First-principles data

4H-SiC (space group P63mc), K on Si's site, 4H polytype, quasi-cubic (k) Si site, charge +1, 2 unpaired electrons by GGA-PBEsol (remark: from a small supercell, whose images affect the defect strongly) → distance from K to C (the 2 nearest C) 2.33 Å, stretching force constant between K and C (the 2 nearest C) 5.9 eV/Å², distance from K to C (the 3rd nearest C) 2.33 Å, stretching force constant between K and C (the 3rd nearest C) 5.4 eV/Å², distance from K to C (the 4th nearest C) 2.38 Å, stretching force constant between K and C (the 4th nearest C) 5.0 eV/Å²
MoP (molybdenum phosphide) (space group P-6m2, no. 187), Ni impurity, element-rich limits at μ_i = μ_i(pure element) or where a vacancy formation energy reaches zero, other compounds neglected by r²SCAN (remark: not checked against measurements) → equilibrium activation energy of diffusion as an interstitial, from its most stable site (Mo-rich) 2.90 eV, equilibrium activation energy of diffusion as an interstitial, from its most stable site (P-rich) 3.93 eV
monoclinic zirconia (space group P21/c, no. 14), vanadium on the Zr site, M_tot = 1 μ_B at q = 0, M_tot = 2 μ_B at q = -1 by HISS (remark: the carrier changes its orbital on the way; from an extrapolated curve; such barriers missed their lab check, and real ones can be far lower) → classical capture barrier from the configuration-coordinate curves (electron capture at charge 0) 0.89 eV
interstitial H near the HfO2/GaN(0001) interface, 0.1 Å into the GaN from interface 2, the N face, (000-1), of GaN against HfO2, bonded to 1 N at charge +1, bonded to 3 Hf at charge -1, Fermi level at the VBM of GaN, against H2 molecules by r²SCAN (remark: one site in one model; includes a wider rearrangement of the stack; not converged with the cell's size; not checked against measurements) → formation energy (charge -1) 1.75 eV
ZrCl4 adsorbed on α-cristobalite SiO2(101) with 4.9 NH2 per nm², molecular adsorption, coverage 0.61 nm⁻² by r2SCAN+rVV10 (remark: the surface is metastable, as it has a lower form) → shortest bond from adsorbate Zr to surface O 2.61 Å, shortest bond from adsorbate Zr to surface N 2.38 Å, shortest hydrogen bond (N-H···Cl, from the surface's H to the acceptor) 2.60 Å, largest change in Zr-Cl bond length on adsorption 0.090 Å
bixbyite In2O3 (space group Ia-3), As on O's site, net spin 1 μB at charge +4 and 0 μB at charge +3 by DD-r2SCAN (remark: it has rearranged away from the named sites; one charge is never the lowest (negative U); such barriers missed their lab check, and real ones can be far lower) → Marcus capture barrier (electron capture at charge +4) 0.08 eV
an O vacancy with added H near the interface of Al2O3 on GaN(0001), 4.8 Å into the amorphous Al2O3 from interface 1, the Ga face, (0001), of GaN against Al2O3 by TASK (remark: one site in one model; one charge is only metastable; includes a wider rearrangement of the stack; the same calculation in HSE06 missed its lab check) → transition level above valence band of GaN (+1/-1) 3.35 eV
hydrogenated silicon-rich silicon nitride (SRN, a-SiN:H, H atomic fraction 13%) represented by Si52N56H16, one He atom, static geometry at the minimum-energy site of one simulation cell, centre 2.74 Å from the closest atom of the guest-free glass, closest contact He···H = 2.75 Å by r2SCAN+rVV10 (remark: the glass is a bond-switching model) → harmonic wavenumber of the guest with the glass held still (highest mode) 140 cm-1, harmonic wavenumber of the guest with the glass held still (2nd highest mode) 90 cm-1, harmonic wavenumber of the guest with the glass held still (3rd highest mode) 80 cm-1
freestanding (-111)-oriented monoclinic ZrO2 (P21/c) thin film with a thickness of 6 cation layers, (2×1) slab cell, clean, 2 Al-for-Zr substitution and 1 V_O per 89 Å² surface unit cell, dopants at the slab centre by PBEsol on r2SCAN+rVV10 geometries (remark: not checked against measurements) → solution energy (taking up corundum and giving off monoclinic ZrO2) 1.554 eV per Al, magnitude of the change on doping in the vacuum-level step 0.06 eV
amorphous In-Ga-Zn oxide (In:Ga:Zn = 1:1:4), O atom (bonded to 1 In and 3 Zn; 2.67 Å from the defect) (the higher in coupling of 2 such) at an O vacancy with one H 4.2 Å away (charge -1; as H on metal; the missing O was bonded to 4 Zn; the metals nearest to the vacant site are Zn at 1.5 Å, Zn at 1.7 Å, In at 2.1 Å, Zn at 2.7 Å and Zn at 3.3 Å) by LAK on r2SCAN geometries (remark: such values missed their lab check; a learned potential made the glass; it may ionize in a larger cell; metals trap two of the electrons, and in HSE06 such forms are almost never as stable as charge +1) → quadrupole coupling C_Q of ¹⁷O 2.64 MHz
bare RuAl(110), ordered monolayer of the alcohol C8H18O (R-OH → RO* + ½ H2, R = octyl), 3.19 molecules per nm², 2 per cell by r2SCAN+rVV10 on rev-vdW-DF2 geometries (remark: not checked against measurements; r2SCAN+rVV10's magnetism here may be an artefact) → reaction energy per molecule (from the uncoated surface and the gas, negative if favourable) -1.65 eV, work function of the uncoated surface 4.82 eV
diamond cubic silicon (space group Fd-3m, no. 227), Pt-Ga pair (PtSi–GaSi), charge 0, spin 1/2, about Cs symmetry, nucleus: Si with 4 Si at 2.35 to 2.36 Å, 5.88 Å from the atom with the most spin, mean of 2 alike by HSE (remark: the isotropic part lacks core polarization) → principal ²⁹Si hyperfine value (smallest in size) -16.5 MHz, principal ²⁹Si hyperfine value (middle in size) -17.0 MHz, principal ²⁹Si hyperfine value (largest in size) -28.5 MHz
outward diffusion of H at the Si-terminated C49-TiSi2(021) surface, axes a < c < b, the most weakly bound atom of an adsorbed layer of 9.8 H atoms/nm² (8 per cell), with the others left on the surface, from its most stable site 2.37 to 4.73 Å deep to that up to 2.37 Å deep, no tunneling by RPBE + harmonic transition-state theory on rescaled rev-vdW-DF2 geometries and vibrations (remark: not checked against measurements; the real surface would probably be partly covered by its own adatoms; metastable, as a structure with another adatom moved lies lower; a lower minimum on the inner side makes the barrier from there higher; the saddle leads to a state with another adatom moved) → log10 of the rate constant in s⁻¹ (200 °C) 13.0, log10 of the rate constant in s⁻¹ (300 °C) 13.1, log10 of the rate constant in s⁻¹ (400 °C) 13.1
IrSi (iridium monosilicide) (space group Pnma, no. 62), interstitial I diffusion, at rest I takes a site of Si and pushes that atom out, at the highest saddle for diffusion within the (100) plane, I next to 2 Ir and 5 Si, host Ir/Si displaced off the lattice sites by r²SCAN → vibrational energy ħω of I in the fixed host (lowest of three modes) 20 meV, vibrational energy ħω of I in the fixed host (middle of three modes) 26 meV, vibrational energy ħω of I in the fixed host (highest of three modes) 28 meV
clean Au(111), ordered monolayer of the amine C10H6F17N (R-NH2 → RNH2*, R = 1H,1H,2H,2H-perfluorodecyl), 2.75 × 10¹⁴ molecules/cm², 1 per cell by rev-vdW-DF2 (remark: not checked against measurements; without the herringbone reconstruction) → reaction energy per molecule (from the uncoated surface and the gas, negative if favourable) -1.33 eV, reaction energy per area (from the uncoated surface and the gas, negative if favourable) -3.7 eV/nm², work function of the uncoated surface 5.47 eV
Rh (rhodium) (space group Fm-3m, no. 225), Sc diffusion via vacancies, on the Rh sublattice, in a pair with one Rh vacancy by optB86b-vdW on r2SCAN geometries (remark: the same calculation in r2SCAN missed its lab check on differences between solutes) → activation energy of diffusion with equilibrium vacancies 3.71 eV, activation energy of diffusion at a fixed vacancy concentration 1.67 eV